DFT results

[HSE06] RaB6 (Pm-3m): calculated bandgap energy = 0.72 eV
[r2SCAN] monoclinic Gd2W4O15 (P2_1/c): shear modulus G = 28 GPa, Young's modulus = 71 GPa
[r²SCAN+rVV10] orthorhombic K2Th2S5 (Cmce): magnetic moment per atom = 0.00 μ_B/atom
[r2SCAN] pyrochlore Sc2Ge2O7: V/N = 10.1 A^3/atom
[BSE on r²SCAN] monoclinic Na2Mg3F8 (C2/m): linear dichroism at the F 1s absorption edge = 0.70 Mb, Bethe-Salpeter exciton binding energy Eb of the first F 1s absorption peak = 0.8 eV
[r²SCAN+U] Ca3WO6 (R-3): shear modulus G = 53 GPa, Young's modulus = 138 GPa
[AMSET without the carriers' screening of phonons (r²SCAN's bands fitted to HSE06's, with spin-orbit coupling)] SiBr2Cl (C2/m): fraction of electron scattering due to polar phonons in the pure crystal at 600 K = 94 %, AMSET n-type PF_best/PF_worst at 600 K and the optimal doping for the best axis = 4.4, maximum n-type power factor along the best axis at 600 K (AMSET) = 2.4 μW/(cm K²), σ (AMSET, ne = 10¹⁹ cm⁻³, T = 600 K) = 6 S/cm, electron drift mobility μ computed using AMSET at a carrier density of 10¹⁹ cm⁻³ and 600 K = 4 cm²/Vs
[HSE06] Sr2Ti3O8 (Cmmm): calculated bandgap energy = 3.04 eV
[r²SCAN+rVV10] rhombohedral ordered SnTe0.875S0.125 (R3m): enthalpy of formation = -0.29 eV atom⁻¹
[anisotropic Eliashberg theory in r²SCAN] hexagonal SrLa2Ga6 (P6/mmm): anisotropic Migdal–Eliashberg critical temperature Tc (r²SCAN, SOC-corrected where applicable) = 2.7 K
[r2SCAN] H-phase Ti2AlN: density ρ = 4.32 g cm⁻³, decomposition energy (negative if stable) = -40 meV atom⁻¹, DOS at the Fermi level = 0.46 per eV per atom; vs experiment: density = 4.3 g/cm³ (hexagonal H phase, calculated from lattice parameters)
[G₀W₀@r²SCAN, with spin-orbit coupling where it matters, at 300 K] orthorhombic LiSrAs (Pnma): DOS mass of holes mdh from G0W0 quasiparticle bands = 0.47 m₀
[r2SCAN] monoclinic Zn2(BO3)(OH) (P2_1): density ρ = 3.65 g cm⁻³, decomposition energy (negative if stable) = 9 meV atom⁻¹, cohesive energy = 4.69 eV atom⁻¹
[r2SCAN] tetragonal Sc3AuO (I4/mcm), (301) facet: specific surface energy = 1.67 J m⁻²
[HSE06] Sb2AsSe2 (C2/m): calculated minimum direct energy gap = 0.52 eV
[r2SCAN] rhombohedral Ca2Rh3Sb (R-3m): shear modulus G = 50 GPa, Young's modulus = 131 GPa